Simulation summary

r2SCAN+U run on wurtzite MnO (space group P6₃mc) finished: magnetic moment per atom = 0.00 μ_B/atom
GGA-PBEsol run on Ti3C (space group R-3m), (0001) surface finished: γ_surf = 2.00 J/m²
r²SCAN run on Cu3Au-type ZrPt₃ finished: ρ = 17.27 g/cm^3, E_hull (compound itself excluded from the hull) = 14 meV atom⁻¹, E_coh = 6.79 eV atom⁻¹, total DOS at the Fermi energy = 0.11 per eV per atom
r2SCAN+rVV10 run on orthorhombic Ba₃SnO (space group Imma) finished: bulk modulus K = 42 GPa
GGA-PBEsol run on V4SiSb2 (space group I4/mcm) finished: ρ = 7.19 g/cm^3, E_hull (compound itself excluded from the hull) = 19 meV atom⁻¹, total DOS at the Fermi energy = 0.96 per eV per atom
r2SCAN+U run on triclinic CuTiO₃ (space group P-1) finished: ρ = 5.04 g/cm^3, E_hull (compound itself excluded from the hull) = 40 meV atom⁻¹
r2SCAN+rVV10 run on hexagonal KNb₈P₄Se₈ (space group P-6m2) finished: magnetic moment per atom = 0.00 μ_B/atom
r²SCAN run on Ag2Pt2O7 (space group Fd-3m) finished: largest atom-resolved magnetic moment = 0.14 μ_B, saturation magnetization = 0.09 T, abs((N_↑ − N_↓)/(N_↑ + N_↓)) at E_F = 68 %, FM stabilisation energy against the most favourable competing order = 20 meV per magnetic atom
HSE06, as a correction to r2SCAN+U+rVV10 run on cubic MoF₃ (space group Pm-3m), (310)-oriented surface (remark: the crystal distorts in a learned potential) finished: HSE06 ionisation potential (IP) = 7.54 eV, HSE06 electron affinity of the most stable surface = 3.46 eV
r²SCAN run on orthorhombic ZrRh₂Pd₂ (space group Cmmm) finished: magnetic moment per atom = 0.00 μ_B/atom
r2SCAN+U+rVV10 run on monoclinic Cu₂AuO₄ (space group C2/c) finished: ρ = 8.46 g/cm^3
r2SCAN+rVV10 run on hexagonal Zr₆AuBi₂ (space group P-62m) finished: magnetic moment per atom = 0.00 μ_B/atom
HSE06, as a correction to r2SCAN+rVV10 run on orthorhombic SiAsSe (space group Pnna), (001)-oriented surface, against: water finished: HSE06 ionisation potential (IP) = 5.95 eV, HSE06 electron affinity = 3.35 eV
r²SCAN run on Li2Ag3Zn2AlF12 (space group I41/a) finished: volume per atom = 12.5 Å³ per atom
HSE run on Ra3SnO (space group Imma) finished: magnetic moment per atom = 0.00 μ_B/atom
r²SCAN run on orthorhombic Y₃Zr₂Sn₂Sb (space group Cmcm) finished: magnetic moment per atom = 0.00 μ_B/atom
r²SCAN run on orthorhombic Sc₂Pt₁₁Bi₄ (space group Amm2) finished: average surface energy of the equilibrium crystal shape = 0.63 J/m², area fraction of the dominant facet family in the Wulff shape = 66 %, flatness of the equilibrium crystal shape = 4.27, elongation of the Wulff shape = 1.02, equilibrium morphology sphericity = 0.67, nanoparticle formation energy (size 5 nm) = -0.486 eV atom⁻¹
GGA-PBEsol run on monoclinic Ba₃BeO₃(O₂) (space group P2₁) finished: bulk modulus K = 53 GPa
r2SCAN+rVV10 run on trigonal SrLa₂Bi₃ (space group P-3m1) finished: magnetic moment per atom = 0.00 μ_B/atom
r²SCAN run on hexagonal NiZn₂ (space group P-62m), (30-32)-oriented surface, spin-restricted finished: vacuum work function = 4.54 eV
HSE run on triclinic W₁₈O₅₃(O₂) (space group P-1) finished: computed band-gap energy = 2.34 eV
r2SCAN+rVV10 run on tetragonal RbYTe₄ (space group P4/nbm), (111)-oriented surface finished: γ_surf = 0.47 J/m²
r2SCAN+rVV10 run on rhombohedral Mg₂Sn₂P₂Te (space group R-3m) finished: ΔE_f = -0.39 eV atom⁻¹
an optimally tuned hybrid with spin-orbit coupling run on chalcopyrite CdSnP₂ finished: computed band-gap energy = 1.14 eV; vs experiment: band gap = 1.23 eV (77 K, direct, A transition, photoluminescence)